First-principles data

crystal & space group & method & remark & E$_{form}$ [eV atom⁻¹] & experimental value \\
\hline
Y2IrNi3 & R-3m & PET-OMat-S (machine-learned potential) & - & -0.6 & - \\
NbCoCu4 & F-43m & DFT-r2SCAN & - & 0.1 & - \\
monoclinic In$_{2}$GaAs$_{2}$Bi & Cm & DFT-PBEsol & - & -0.1 & - \\
SnS & P3m1 & rev-vdW-DF2 & doubtful: it relaxed to a cell whose proportions differ from the given one's by over 8% & -0.5 & SnS (Pnma): formation enthalpy -100 kJ/mol (298 K) \\
cubic NaLi$_{3}$TiS$_{4}$ & P-43m & DFT-r2SCAN & - & -1.5 & - \\
rhombohedral Hf$_{2}$VC$_{2}$ & R-3m & PET-OMat-S (machine-learned potential) & - & -0.6 & - \\
tetragonal NiPdIn$_{4}$ & P4/mmm & DFT-HSE06 & doubtful: it includes the strain energy of another functional's geometry & -0.4 & - \\
rhombohedral Mg$_{2}$CdHg$_{2}$Te$_{5}$ & R3m & DFT (LDA) & - & -0.5 & - \\
triclinic AuSeH & P-1 & PET-OMat-S (machine-learned potential) & doubtful: it includes the strain energy of another functional's geometry & -0.1 & - \\
SrInN & P4/nmm & PET-MAD-S 1.6 (machine-learned potential) & - & -0.6 & - \\
tetragonal K$_{2}$ZnGeO$_{4}$ & I-4 & r2SCAN+D3(BJ) & - & -1.9 & - \\
HfIrGa5 & P4/mmm & PET-OMat-S (machine-learned potential) & - & -0.4 & - \\
tetragonal AgAlGeSe$_{4}$ & I-4 & r2SCAN+D3(BJ) & doubtful: it includes the strain energy of another functional's geometry & -0.5 & - \\
orthorhombic CuPSe & Pmn2$_{1}$ & r2SCAN+rVV10 & - & 0.0 & - \\
rhombohedral Hg$_{3}$ZnSeTe$_{3}$ & R3m & DFT (LDA) & doubtful: it includes the strain energy of another functional's geometry & -0.1 & - \\
VRuIr2O8 & Immm & DFT (LDA) & doubtful: it includes the strain energy of another functional's geometry & -1.7 & - \\